First-principles data

Compound	Symmetry	System	Theory	Remark	Result
Tl5Cl3Br2	C2/m	O substituting for Cl (6-fold site), 16.7% O	TM	-	net spin magnetization integrated over the cell 0.997 Bohr magnetons; largest single-site spin moment (m_max) 0.380 Bohr magnetons
hexagonal perovskite Ba₅Nb₄O₁₅	-	Na_Ba (site 3 of 3), 1 in 5	PBEsol	-	net spin magnetization integrated over the cell 0.949 Bohr magnetons; largest single-site spin moment (m_max) 0.133 Bohr magnetons
Fe₁₃Ge₃	Pm-3m, cubic	Bi_Ge, 1 in 6	r²SCAN+rVV10	doubtful	net spin magnetization integrated over the cell 66.14 Bohr magnetons
HgMnF6	R-3	neutral F interstitial, 32-atom cell	TM	doubtful	net spin magnetization integrated over the cell 11 Bohr magnetons; largest single-site spin moment (m_max) 2.683 Bohr magnetons
Cd3SSe2	Cc	As substituting for S, 1 in 6	r2SCAN	-	net spin magnetization integrated over the cell 1 Bohr magnetons; largest single-site spin moment (m_max) 0.336 Bohr magnetons
pyrochlore In₂Ge₂O₇	-	Ru_Ge, 1 in 8	PBEsol	-	net spin magnetization integrated over the cell 2 Bohr magnetons
pyrite-type PtP₂	Pa-3, cubic	V_P (q = 0), 24-atom cell	r2SCAN	-	net spin magnetization integrated over the cell 1 Bohr magnetons; largest single-site spin moment (m_max) 0.306 Bohr magnetons
BaTa₆O₁₆	Amm2, orthorhombic	P_O (site 4 of 10), 1 in 32	r²SCAN+D3(BJ)	-	net spin magnetization integrated over the cell 1 Bohr magnetons; largest single-site spin moment (m_max) 0.481 Bohr magnetons